Relaxed structures from a DFT study of the Cd vacancy at the Cd core of the 30° Shockley partial in CdTe (F-43m)

They can include metastable forms and reference structures, such as a clean host or a free molecule. Learned potentials proposed many of the starting structures, and made any amorphous part.

The defect in the perfect supercell (Cd287Te288, charge -1, net moment 1 μB), relaxed in r2SCAN:
575
Lattice="24.0947 -22.7167 0 24.0947 22.7167 0 0 0 18.5481" pbc="T T T"
Te 24.095 -19.878 0
Cd 26.772 -18.93 -0.001
Te 18.741 -16.095 0
Te 26.774 -16.09 0
Cd 21.418 -15.147 0
Te 13.385 -12.309 -0.001
Te 21.419 -12.305 0
Te 29.454 -12.303 0.001
Cd 16.063 -11.361 0
Cd 24.099 -11.357 0
Te 16.064 -8.52 0
Te 24.102 -8.517 0.001
Te 32.155 -8.514 0
Cd 10.706 -7.575 -0.001
Cd 18.743 -7.571 0.001
Cd 26.785 -7.573 0.001
Te 34.84 -4.762 0.007
Te 10.709 -4.734 -0.001
Te 18.743 -4.731 0.001
Te 26.78 -4.732 0.003
Cd 5.349 -3.788 -0.001
Cd 13.386 -3.784 0
Cd 21.422 -3.782 0.001
Cd 29.468 -3.796 0
Te 29.456 -0.952 0.003
Te 37.487 -0.979 0.002
Te 5.355 -0.948 -0.001
Te 13.387 -0.945 -0.001
Te 21.418 -0.942 0
Te 45.512 -0.949 0
Cd 8.031 0.002 -0.001
Cd 16.063 0.008 -0.001
Cd 24.098 0.003 0.001
Cd 32.142 -0.015 0.001
Te 8.033 2.84 -0.001
Te 32.129 2.83 0.002
Te 40.158 2.832 0.001
Cd 10.71 3.796 -0.002
Cd 26.773 3.786 0
Cd 34.809 3.771 0.001
Cd 42.834 3.778 -0.001
Te 10.711 6.63 -0.002
Te 34.804 6.616 0
Cd 29.447 7.569 -0.001
Cd 37.48 7.565 0
Te 32.123 14.194 -0.002
Cd 24.089 22.713 -0.001
Cd 38.838 -7.585 2.225
Cd 22.754 -18.934 2.318
Te 22.758 -16.091 2.318
Te 30.791 -16.089 2.318
Cd 17.402 -15.149 2.318
Cd 25.436 -15.143 2.318
Te 17.402 -12.307 2.318
Te 25.437 -12.303 2.319
Te 33.473 -12.297 2.314
Cd 20.081 -11.359 2.319
Cd 28.118 -11.355 2.318
Cd 36.159 -11.329 2.292
Te 12.047 -8.521 2.318
Te 20.083 -8.518 2.319
Te 28.125 -8.516 2.319
Te 36.137 -8.501 2.303
Cd 14.725 -7.573 2.319
Cd 22.763 -7.571 2.32
Cd 30.815 -7.575 2.311
Te 6.691 -4.736 2.318
Te 14.726 -4.733 2.319
Te 22.761 -4.73 2.32
Te 30.802 -4.734 2.323
Te 38.803 -4.732 2.31
Cd 9.368 -3.786 2.318
Cd 17.404 -3.782 2.319
Cd 25.443 -3.787 2.321
Cd 33.498 -3.811 2.299
Cd 41.478 -3.811 2.295
Te 33.471 -0.961 2.323
Te 41.493 -0.957 2.316
Te 1.337 -0.949 2.318
Te 9.371 -0.947 2.318
Te 17.402 -0.943 2.318
Te 25.437 -0.946 2.32
Cd 4.012 -0.001 2.318
Cd 12.047 0.006 2.318
Cd 20.079 0.01 2.318
Cd 28.12 -0.005 2.32
Cd 36.154 -0.028 2.313
Cd 44.163 -0.009 2.315
Te 4.017 2.839 2.318
Te 12.048 2.843 2.317
Te 20.075 2.849 2.313
Te 28.111 2.837 2.319
Te 36.145 2.822 2.319
Te 44.173 2.836 2.319
Cd 6.694 3.79 2.317
Cd 14.724 3.803 2.313
Cd 22.754 3.794 2.315
Cd 30.792 3.778 2.32
Cd 38.819 3.776 2.318
Te 14.717 6.639 2.309
Te 22.749 6.632 2.309
Te 30.787 6.62 2.318
Te 38.819 6.62 2.318
Cd 9.374 7.587 2.314
Cd 17.383 7.618 2.29
Cd 25.427 7.575 2.314
Cd 33.466 7.563 2.319
Te 25.425 10.414 2.309
Te 33.463 10.406 2.317
Te 17.366 10.459 2.267
Cd 20.05 11.379 2.295
Cd 28.102 11.357 2.314
Cd 36.14 11.354 2.318
Te 20.031 14.216 2.274
Te 28.102 14.197 2.313
Cd 22.713 15.147 2.294
Cd 30.779 15.141 2.317
Te 22.746 17.986 2.312
Cd 25.421 18.926 2.315
Te 24.095 -19.878 4.637
Cd 26.771 -18.931 4.636
Te 18.741 -16.093 4.637
Te 26.774 -16.09 4.637
Cd 21.419 -15.146 4.637
Cd 29.453 -15.141 4.636
Te 13.386 -12.309 4.636
Te 21.42 -12.304 4.637
Te 29.454 -12.303 4.637
Cd 16.063 -11.361 4.637
Cd 24.099 -11.357 4.638
Cd 32.138 -11.355 4.631
Te 16.066 -8.519 4.637
Te 24.103 -8.516 4.639
Te 32.133 -8.517 4.643
Cd 10.704 -7.575 4.636
Cd 18.744 -7.571 4.638
Cd 26.787 -7.573 4.638
Cd 34.822 -7.578 4.626
Te 10.709 -4.735 4.636
Te 18.744 -4.73 4.638
Te 26.781 -4.732 4.64
Te 34.806 -4.735 4.647
Te 42.825 -4.729 4.632
Cd 5.347 -3.789 4.636
Cd 13.386 -3.784 4.637
Cd 21.423 -3.781 4.639
Cd 29.466 -3.793 4.64
Cd 37.491 -3.802 4.632
Te 29.455 -0.95 4.642
Te 37.482 -0.954 4.646
Te 5.354 -0.949 4.636
Te 13.387 -0.945 4.636
Te 21.418 -0.941 4.637
Te 45.509 -0.948 4.636
Cd 8.03 0.001 4.636
Cd 16.063 0.01 4.635
Cd 24.099 0.003 4.638
Cd 32.139 -0.015 4.64
Cd 40.159 -0.013 4.633
Te 8.032 2.84 4.636
Te 16.061 2.848 4.633
Te 24.093 2.843 4.634
Te 32.13 2.83 4.64
Te 40.158 2.834 4.638
Cd 10.709 3.794 4.635
Cd 18.733 3.811 4.626
Cd 26.774 3.785 4.638
Cd 34.81 3.77 4.638
Cd 42.834 3.78 4.637
Te 10.708 6.63 4.634
Te 26.768 6.626 4.633
Te 34.805 6.615 4.637
Te 18.724 6.651 4.613
Cd 13.385 7.589 4.631
Cd 21.405 7.586 4.624
Cd 29.447 7.567 4.636
Cd 37.481 7.565 4.637
Te 13.378 10.422 4.628
Te 21.398 10.426 4.615
Te 29.444 10.409 4.633
Cd 16.053 11.378 4.612
Cd 24.077 11.365 4.624
Cd 32.123 11.352 4.636
Te 16.041 14.214 4.608
Te 24.069 14.204 4.617
Te 32.122 14.193 4.635
Cd 18.72 15.147 4.616
Cd 26.749 15.142 4.627
Te 26.765 17.982 4.635
Cd 21.403 18.925 4.633
Cd 24.089 22.713 4.636
Te 20.071 2.854 6.947
Te 22.745 6.635 6.944
Cd 17.394 7.588 6.944
Cd 25.424 7.577 6.949
Te 17.389 10.425 6.935
Te 25.42 10.417 6.944
Cd 20.065 11.368 6.943
Cd 28.099 11.358 6.95
Te 20.063 14.206 6.939
Te 28.096 14.198 6.948
Cd 22.739 15.146 6.946
Cd 22.755 -18.933 6.956
Te 22.757 -16.091 6.956
Te 30.79 -16.089 6.955
Cd 17.402 -15.148 6.956
Cd 25.436 -15.144 6.956
Te 17.403 -12.306 6.956
Te 25.437 -12.303 6.956
Te 33.467 -12.301 6.956
Cd 20.081 -11.358 6.956
Cd 28.119 -11.357 6.957
Te 12.046 -8.522 6.954
Te 20.085 -8.517 6.957
Te 28.12 -8.517 6.961
Te 36.139 -8.516 6.964
Cd 14.724 -7.573 6.955
Cd 22.767 -7.57 6.959
Cd 30.806 -7.577 6.966
Cd 38.817 -7.572 6.954
Te 6.69 -4.736 6.954
Te 14.726 -4.733 6.955
Te 22.762 -4.729 6.957
Te 30.795 -4.735 6.966
Te 38.816 -4.731 6.968
Cd 9.366 -3.788 6.955
Cd 17.403 -3.781 6.955
Cd 25.445 -3.787 6.961
Cd 33.481 -3.799 6.969
Cd 41.495 -3.797 6.961
Te 33.47 -0.954 6.966
Te 41.495 -0.951 6.958
Te 1.337 -0.947 6.955
Te 9.37 -0.948 6.955
Te 17.402 -0.941 6.954
Te 25.438 -0.945 6.958
Cd 4.012 -0.001 6.955
Cd 12.046 0.004 6.955
Cd 20.078 0.014 6.952
Cd 28.12 -0.006 6.962
Cd 36.153 -0.017 6.969
Cd 44.169 -0.008 6.957
Te 4.016 2.839 6.955
Te 12.046 2.842 6.955
Te 28.112 2.837 6.957
Te 36.145 2.829 6.962
Te 44.173 2.837 6.956
Cd 6.694 3.789 6.955
Cd 14.722 3.797 6.954
Cd 22.752 3.796 6.95
Cd 30.794 3.775 6.96
Cd 38.822 3.776 6.958
Te 14.719 6.633 6.952
Te 30.787 6.618 6.956
Te 38.82 6.62 6.956
Cd 9.375 7.58 6.956
Cd 33.467 7.559 6.958
Te 33.463 10.403 6.955
Cd 12.056 11.364 6.958
Cd 36.14 11.353 6.955
Cd 30.775 15.14 6.952
Te 22.749 17.986 6.954
Cd 25.423 18.928 6.954
Te 24.095 -19.878 9.274
Cd 26.771 -18.931 9.274
Te 18.741 -16.094 9.274
Te 26.774 -16.09 9.274
Cd 21.419 -15.146 9.275
Cd 29.454 -15.141 9.276
Te 13.385 -12.31 9.274
Te 21.42 -12.304 9.274
Te 29.455 -12.302 9.276
Cd 16.063 -11.361 9.274
Cd 24.1 -11.356 9.275
Cd 32.14 -11.356 9.283
Te 16.065 -8.52 9.274
Te 24.106 -8.515 9.278
Te 32.143 -8.518 9.286
Cd 10.703 -7.575 9.272
Cd 18.743 -7.571 9.274
Cd 26.791 -7.573 9.285
Cd 34.835 -7.584 9.313
Te 10.708 -4.735 9.273
Te 18.743 -4.73 9.274
Te 26.782 -4.732 9.281
Te 34.812 -4.741 9.291
Te 42.825 -4.733 9.284
Cd 5.347 -3.789 9.273
Cd 13.385 -3.785 9.273
Cd 21.421 -3.78 9.274
Cd 29.468 -3.795 9.291
Cd 37.5 -3.815 9.316
Te 29.456 -0.951 9.282
Te 37.486 -0.965 9.289
Te 5.354 -0.948 9.274
Te 13.386 -0.946 9.273
Te 21.416 -0.939 9.271
Te 45.509 -0.95 9.276
Cd 8.03 0.001 9.274
Cd 16.062 0.008 9.273
Cd 24.097 0.004 9.274
Cd 32.141 -0.017 9.292
Cd 40.161 -0.016 9.284
Te 8.033 2.84 9.274
Te 16.06 2.846 9.273
Te 24.091 2.845 9.27
Te 32.13 2.828 9.281
Te 40.158 2.831 9.277
Cd 10.71 3.794 9.274
Cd 18.735 3.804 9.27
Cd 26.771 3.787 9.273
Cd 34.812 3.765 9.287
Cd 42.834 3.779 9.276
Te 10.709 6.63 9.275
Te 18.729 6.641 9.268
Te 26.765 6.628 9.268
Te 34.805 6.611 9.278
Cd 13.387 7.59 9.276
Cd 21.407 7.583 9.267
Cd 29.445 7.569 9.272
Cd 37.48 7.564 9.275
Te 13.382 10.421 9.281
Te 21.405 10.42 9.264
Te 29.442 10.41 9.269
Cd 16.061 11.375 9.268
Cd 24.08 11.364 9.267
Cd 32.12 11.353 9.271
Te 16.049 14.207 9.285
Te 24.078 14.203 9.27
Te 32.12 14.194 9.27
Cd 18.724 15.14 9.272
Cd 26.755 15.142 9.27
Te 26.766 17.983 9.273
Cd 21.402 18.922 9.278
Cd 24.088 22.712 9.275
Cd 22.754 -18.934 11.594
Te 22.758 -16.091 11.593
Te 30.791 -16.089 11.593
Cd 17.401 -15.151 11.594
Cd 25.436 -15.143 11.594
Te 17.402 -12.308 11.592
Te 25.438 -12.302 11.593
Te 33.476 -12.298 11.599
Cd 20.08 -11.359 11.593
Cd 28.119 -11.355 11.595
Te 12.045 -8.522 11.591
Te 20.082 -8.518 11.593
Te 28.135 -8.515 11.602
Te 36.169 -8.507 11.628
Cd 14.723 -7.574 11.592
Cd 22.762 -7.57 11.594
Cd 30.829 -7.58 11.621
Te 38.819 -4.768 11.629
Te 6.691 -4.735 11.591
Te 14.725 -4.733 11.592
Te 22.759 -4.729 11.593
Te 30.809 -4.737 11.607
Cd 9.367 -3.787 11.592
Cd 17.403 -3.783 11.592
Cd 25.442 -3.786 11.598
Cd 33.506 -3.817 11.635
Cd 41.484 -3.815 11.628
Te 33.477 -0.968 11.608
Te 41.494 -0.961 11.601
Te 1.338 -0.948 11.593
Te 9.371 -0.948 11.592
Te 17.402 -0.944 11.591
Te 25.435 -0.944 11.593
Cd 4.013 -0.001 11.592
Cd 12.047 0.005 11.592
Cd 20.079 0.009 11.591
Cd 28.117 -0.004 11.599
Cd 36.164 -0.043 11.626
Cd 44.164 -0.011 11.598
Te 4.017 2.839 11.593
Te 12.048 2.841 11.592
Te 20.074 2.848 11.588
Te 28.109 2.839 11.592
Te 36.148 2.809 11.604
Te 44.173 2.835 11.594
Cd 6.694 3.79 11.593
Cd 14.723 3.802 11.592
Cd 22.752 3.795 11.589
Cd 30.79 3.779 11.597
Cd 38.819 3.772 11.597
Te 14.719 6.635 11.596
Te 22.747 6.634 11.587
Te 30.785 6.621 11.591
Te 38.819 6.617 11.593
Cd 9.376 7.586 11.597
Cd 17.389 7.602 11.592
Cd 25.425 7.577 11.588
Cd 33.464 7.564 11.592
Te 17.383 10.432 11.594
Te 25.422 10.416 11.587
Te 33.462 10.406 11.59
Cd 12.069 11.381 11.624
Cd 20.055 11.375 11.583
Cd 28.1 11.358 11.588
Cd 36.139 11.354 11.591
Te 20.055 14.208 11.597
Te 28.102 14.198 11.588
Cd 22.726 15.146 11.593
Cd 30.779 15.141 11.589
Te 22.747 17.986 11.597
Cd 25.42 18.927 11.593
Cd 38.903 -7.637 11.717
Te 24.095 -19.88 13.911
Cd 26.771 -18.93 13.911
Te 18.74 -16.097 13.911
Te 26.775 -16.09 13.911
Cd 21.417 -15.147 13.911
Cd 29.455 -15.14 13.913
Te 13.385 -12.31 13.91
Te 21.419 -12.305 13.911
Te 29.455 -12.302 13.912
Cd 16.062 -11.361 13.911
Cd 24.099 -11.357 13.912
Cd 32.138 -11.348 13.921
Te 16.064 -8.52 13.911
Te 24.102 -8.516 13.912
Te 32.181 -8.514 13.931
Cd 10.705 -7.575 13.91
Cd 18.742 -7.572 13.911
Cd 26.785 -7.573 13.914
Te 34.845 -4.769 13.938
Te 42.817 -4.753 13.938
Te 10.709 -4.735 13.91
Te 18.742 -4.731 13.911
Te 26.781 -4.732 13.915
Cd 5.349 -3.788 13.91
Cd 13.385 -3.785 13.911
Cd 21.421 -3.782 13.912
Cd 29.468 -3.795 13.924
Te 29.455 -0.951 13.916
Te 37.496 -1.012 13.936
Te 45.51 -0.955 13.912
Te 5.355 -0.948 13.911
Te 13.386 -0.946 13.911
Te 21.417 -0.942 13.91
Cd 8.031 0.003 13.911
Cd 16.063 0.007 13.91
Cd 24.097 0.004 13.912
Cd 32.14 -0.017 13.924
Cd 40.152 -0.021 13.923
Te 8.034 2.841 13.911
Te 16.061 2.844 13.909
Te 24.091 2.844 13.908
Te 32.128 2.829 13.914
Te 40.157 2.828 13.913
Cd 10.711 3.798 13.911
Cd 18.736 3.803 13.908
Cd 26.771 3.787 13.911
Cd 34.809 3.771 13.915
Cd 42.833 3.776 13.913
Te 10.716 6.632 13.91
Te 18.731 6.638 13.906
Te 26.766 6.627 13.907
Te 34.803 6.615 13.911
Cd 13.386 7.621 13.912
Cd 21.404 7.592 13.905
Cd 29.445 7.57 13.909
Cd 37.48 7.565 13.911
Te 13.396 10.439 13.936
Te 21.398 10.426 13.907
Te 29.443 10.41 13.907
Cd 24.072 11.364 13.905
Cd 32.121 11.354 13.909
Cd 16.05 11.529 13.877
Te 24.082 14.202 13.908
Te 32.122 14.195 13.908
Cd 18.578 15.097 13.882
Cd 26.756 15.143 13.908
Te 26.769 17.983 13.909
Cd 21.376 18.914 13.915
Cd 24.086 22.711 13.911
Cd 34.913 -7.636 14.05
Cd 37.567 -3.886 14.044
Te 15.931 14.294 14.15
Cd 22.751 -18.936 16.229
Te 22.756 -16.094 16.23
Te 30.796 -16.086 16.229
Cd 17.401 -15.15 16.229
Cd 25.435 -15.145 16.229
Te 17.402 -12.307 16.229
Te 25.436 -12.304 16.23
Te 33.481 -12.294 16.23
Cd 20.08 -11.359 16.23
Cd 28.118 -11.356 16.23
Cd 36.119 -11.194 16.216
Te 12.046 -8.522 16.228
Te 20.082 -8.518 16.23
Te 28.123 -8.517 16.232
Cd 14.724 -7.573 16.229
Cd 22.763 -7.571 16.231
Cd 30.815 -7.583 16.232
Te 6.692 -4.735 16.229
Te 14.725 -4.733 16.23
Te 22.76 -4.73 16.23
Te 30.809 -4.738 16.236
Cd 9.368 -3.787 16.229
Cd 17.403 -3.783 16.23
Cd 25.442 -3.787 16.232
Cd 33.512 -3.82 16.246
Cd 41.351 -3.824 16.224
Te 33.476 -0.966 16.236
Te 41.493 -0.968 16.232
Te 1.339 -0.947 16.229
Te 9.371 -0.947 16.229
Te 17.402 -0.944 16.229
Te 25.436 -0.945 16.23
Cd 4.013 0.001 16.229
Cd 12.047 0.005 16.229
Cd 20.079 0.009 16.229
Cd 28.118 -0.005 16.233
Cd 36.161 -0.027 16.234
Cd 44.161 -0.019 16.229
Te 4.019 2.841 16.229
Te 12.048 2.842 16.229
Te 20.075 2.848 16.227
Te 28.111 2.838 16.229
Te 36.145 2.823 16.232
Te 44.172 2.829 16.23
Cd 6.696 3.794 16.229
Cd 14.723 3.803 16.227
Cd 22.753 3.795 16.227
Cd 30.792 3.778 16.231
Cd 38.82 3.775 16.231
Te 14.721 6.635 16.225
Te 22.748 6.633 16.222
Te 30.786 6.621 16.228
Te 38.819 6.619 16.23
Cd 9.382 7.592 16.227
Cd 17.387 7.618 16.219
Cd 25.425 7.577 16.225
Cd 33.465 7.563 16.229
Te 17.369 10.442 16.197
Te 25.423 10.416 16.222
Te 33.463 10.406 16.227
Cd 20.034 11.392 16.222
Cd 28.1 11.358 16.226
Cd 36.14 11.354 16.229
Te 20.044 14.221 16.202
Te 28.103 14.198 16.226
Cd 22.712 15.143 16.22
Cd 30.78 15.141 16.228
Te 22.751 17.985 16.227
Cd 25.421 18.928 16.227
Te 36.433 -8.433 16.259
Te 38.842 -5.024 16.267
Cd 34.875 -7.632 18.42
Cd 37.555 -3.839 18.434
Te 15.948 14.288 18.382
Cd 29.454 -15.14 18.546
Cd 32.136 -11.348 18.538
Te 42.82 -4.725 18.524
Cd 40.153 -0.016 18.541
Te 16.061 2.846 18.545
Te 24.093 2.843 18.545
Cd 18.735 3.806 18.543
Te 18.73 6.643 18.534
Te 26.768 6.626 18.544
Cd 13.384 7.609 18.536
Cd 21.406 7.589 18.539
Te 13.37 10.432 18.516
Te 21.401 10.424 18.531
Te 29.445 10.41 18.544
Cd 24.075 11.363 18.54
Cd 32.122 11.353 18.546
Cd 16.02 11.474 18.488
Te 24.078 14.202 18.536
Cd 18.623 15.143 18.499
Cd 26.754 15.143 18.543
Te 26.768 17.983 18.546
Cd 21.39 18.922 18.54
